{"formula": "cubic Si4GeC3", "sg": "P-43m, No. 215", "case": "H_C center, 1 out of 12", "xc": "SCAN", "remark": "doubtful: it includes the strain energy of another functional's geometry", "substitution energy E_sub [eV]": -1.1}
{"formula": "trigonal SnHfS4", "sg": "P3m1, No. 156", "case": "In_Hf center, 1 out of 4", "xc": "r2SCAN+rVV10", "remark": "doubtful: it includes the strain energy of another functional's geometry", "substitution energy E_sub [eV]": 5.0}
{"formula": "hexagonal MnSb", "sg": "P63/mmc, No. 194", "case": "Cr_Mn center, 1 out of 16", "xc": "PET-OMat-S (machine-learned potential)", "substitution energy E_sub [eV]": 0.3}
{"formula": "CsOs2O6", "sg": "I41/amd", "case": "Cl substituting for O, 1 in 24", "xc": "MACE-MPA-0 (machine-learned potential)", "substitution energy E_sub [eV]": 1.0}